Computed values

compound; space group; system; theory; result
CaAu2; No. 139; -; PBEsol with the coupling to phonons; Sommerfeld coefficient 3.41 mJ/(mol K²)
AgNb3AsTe3; No. 11; -; a learned potential, which relaxed it where DFT didn't; "MLIP-optimized volume 21.25 Å³/atom; formation energy ΔEf predicted by a machine-learned interatomic potential (MLIP) for its own relaxed structure -0.491 eV atom⁻¹; MLIP E_hull (MLIP-relaxed structure) 79 meV/atom"
Li2BeSe2; No. 10; -; r²SCAN+rVV10; net spin moment 0.00 μB per atom
Cd2SiO4; I-42m; temperature: 300, carriers: electrons, doping: 19; r²SCAN; "AMSET electron mobility along the second-best axis at 300 K 38 cm²/(V s); polar optical phonon (POP) fraction of intrinsic electron scattering at 300 K 85 %; electron mobility at n = 10¹⁹ cm⁻³ and 300 K (AMSET) 62 cm²/(V s); AMSET n-type conductivity at 300 K for n = 10¹⁹ cm⁻³ 100 S/cm; maximum figure of merit zT under electron doping at 300 K using an assumed lattice thermal conductivity 0.08; deformation potential constant E1 for electrons 3.3 eV"